Simulation summary

## triclinic indium gallium aluminum arsenide (InGaAlAs₃) [P1], neutral aluminum-on-gallium antisite (AlGa) (site 2 of 2), 24-atom simulation cell, with respect to the elemental phases
PET-OMat-S+D3(BJ) (machine-learned potential) results
defect formation energy: -0.25 eV

## orthorhombic gold lead phosphide (Au₂PbP₂) [Cmcm], neutral phosphorus vacancy (VP), 30-atom simulation cell, with respect to the elemental phases
PET-OMat-S (machine-learned potential) results
defect formation energy: 1.71 eV